We ran PBEsol on HSE06 geometries on a Ca-on-Al substitution next to the Cu interstitial (Ca_Al–Cu_i) in α-aluminium oxide (charge +1, spin 1/2, about C1 symmetry, nucleus: Cu with 6 O at 1.86 to 2.03 Å and 2 Al at 2.23 to 2.27 Å, part of the defect and with the most spin) (remark: not checked against measurements) and found that its ⁶³Cu quadrupole coupling constant C_Q is -89.0 MHz.